rhombohedral BaCO3 in R3m by PBE => computed energy band gap 4.46 eV